Simulation summary

Formula, Space group, Case, observed, Theory, Remark, Result
Y2ZnFeO6, P2_1/c, -, -, r²SCAN+U, -, volume 11 Å^3/atom
ordered Cs0.5K0.5O, P-62m, -, -, r2SCAN, -, volume 21 Å^3/atom
(SCl3)(PCl6), P3, -, -, r²SCAN+D4, -, total magnetic moment per atom 0.0 μ_B/atom
boron thiophosphate (BPS4), I222, -, -, r2SCAN, -, total magnetic moment per atom 0.0 μ_B/atom
BaZn3V2O8(OH)2, R-3m, -, -, r2SCAN, -, formation enthalpy -2.2 eV per atom
Sc2Co2In, P4/mbm, -, -, r2SCAN, -, density 6.17 g/cc; decomposition energy (negative if stable) 96 meV/atom; energy of cohesion 4.28 eV per atom; density of states at the Fermi level 0.78 per eV per atom
KPt2P, P63/mmc, -, -, r2SCAN, -, density 8.47 g/cc; decomposition energy (negative if stable) 119 meV/atom; energy of cohesion 4.26 eV per atom; density of states at the Fermi level 0.44 per eV per atom
ScPt3B, P4mm, -, -, r2SCAN, -, total magnetic moment per atom 0.0 μ_B/atom
ScCoIn2, Cmcm, no spin, -, r2SCAN, -, modulus of elasticity in shear 30 GPa; Young's modulus 80 GPa
V2CP MAX phase, P6_3/mmc, -, -, r2SCAN, -, volume 11 Å^3/atom
GdMgAg, P-62m, -, -, r2SCAN, -, formation enthalpy -0.2 eV per atom
K2Sc2GeS5, R3m, -, -, r²SCAN+rVV10, -, total magnetic moment per atom 0.0 μ_B/atom
VCoNi5, Cm, -, -, r2SCAN, the magnetic order is undecided, total magnetic moment per atom 0.5 μ_B/atom
TaCuGa, Cmcm, -, -, PBE, -, density 11.95 g/cc; decomposition energy (negative if stable) 4 meV/atom; energy of cohesion 4.96 eV per atom; density of states at the Fermi level 0.36 per eV per atom
SrLaRu4As4, Cmmm, -, -, r2SCAN, -, calculated band gap Eg 0.0 eV
VTeS, P2_1/m, "double counting: fixed, kelvin: 600", -, "PBEsol+DMFT at 600 K with a fixed double counting, paramagnetic", -, "calculated paramagnetic-phase band gap from dynamical mean-field theory 0.0 eV; DMFT mass renormalization 2.0; DMFT Sommerfeld coefficient per mole of formula units 14.1 mJ/(mol K²); max. long-lived local moment mz (DMFT, PM phase) 0.9 μ_B; largest instantaneous local magnetic moment along one axis from DMFT 2.01 μ_B"
Nb2CBr2, R-3m, -, -, r²SCAN+rVV10, -, density 6.35 g/cc; decomposition energy (negative if stable) -2 meV/atom; energy of cohesion 5.78 eV per atom; density of states at the Fermi level 0.21 per eV per atom
cubic potassium hexabromopalladate, -, -, -, rev-vdW-DF2, -, total magnetic moment per atom 0.0 μ_B/atom
Cu2Co9O11, C2/m, -, -, r²SCAN+U, -, total magnetic moment per atom 0.0 μ_B/atom
LiNbO3-type magnesium titanium trioxide, R3c, -, "MgTiO3 (hexagonal, R-3): density = 3.85 g/cm³ (298 K)", r2SCAN, -, density 3.92 g/cc; decomposition energy (negative if stable) 21 meV/atom; energy of cohesion 6.20 eV per atom
Ba5PdPbSi, Fmmm, -, -, r2SCAN, -, density 5.44 g/cc; decomposition energy (negative if stable) 29 meV/atom; energy of cohesion 3.29 eV per atom; density of states at the Fermi level 0.61 per eV per atom
TmPd5In4, R-3m, -, -, PBE, -, volume 18 Å^3/atom
PtHg4Cl2, I4/mcm, -, -, r²SCAN+D3, -, total magnetic moment per atom 0.0 μ_B/atom
Tl7Fe2F11, Pm, -, -, PBEsol, -, volume 18 Å^3/atom
CrWCl6, P-62m, element: W, -, PBEsol+U+V, -, average linear-response Hubbard U 3.17 eV; linear-response inter-site V averaged over the ligands 0.33 eV; fraction of d character at the top of the valence band in PBEsol+U+V 63 %
Rb2Pb2S3, C2/m, -, -, PBE, -, total magnetic moment per atom 0.0 μ_B/atom
CsWTc2As3, P2_1/m, -, -, r²SCAN+rVV10, -, formation enthalpy -0.4 eV per atom
ordered Na0.25Li0.75Cl, P-43m, -, -, PBE, -, total magnetic moment per atom 0.0 μ_B/atom
TlCd2Cl5, P-3m1, -, -, HSEsol, -, calculated band gap Eg 4.3 eV
ThFe2Co3, P6/mmm, -, -, r2SCAN, -, total magnetic moment per atom 1.5 μ_B/atom
CuScTi2S6, R-3, element: Cu, -, "PET-MAD, harmonic (on a structure that the potential relaxed and DFT didn't)", -, "lowest zone-center optical phonon frequency (MLIP, imaginary shown as negative) 40 cm^-1; MLIP highest zone-center phonon frequency without the non-analytical correction 359 cm^-1; lowest cell-doubling zone-boundary phonon frequency (MLIP, imaginary modes shown as negative) 33 cm^-1; largest imaginary phonon frequency from a machine-learning potential (given as negative, 0 if none) 0 cm^-1; phonon ω_max (MLIP) 384 cm^-1; average phonon frequency from a machine-learning interatomic potential 207 cm^-1"
TiNi6Al, P4/mmm, -, -, r2SCAN, the magnetic order is undecided, total magnetic moment per atom 0.1 μ_B/atom